Computed values

[r2SCAN] RuScLa2O6 (P4/mmm, No. 123), pressure: 6 GPa: average DOS within approximately ±0.2 eV of the Fermi level = 0.192 states/eV per atom, spin polarization ratio near the Fermi energy = -92.77 %
[WC] NiPdPtMn (Pmmm, No. 47), constrained to the MnCoPdNi lattice: average DOS within approximately ±0.2 eV of the Fermi level = 0.919 states/eV per atom, ⟨vF⟩ = 3.071 10⁵ m/s, spin polarization ratio near the Fermi energy = 13.01 %, largest on-site spin moment = 3.373 μ_B
[PBEsol] TiHf3O8 (I-42m, No. 121), pressure: 16 GPa: relative volume change = -6.502 %
[AM05] Al3TaLaSr3O12 (Amm2, No. 38): average DOS within approximately ±0.4 eV of the Fermi level = 0.252 states/eV per atom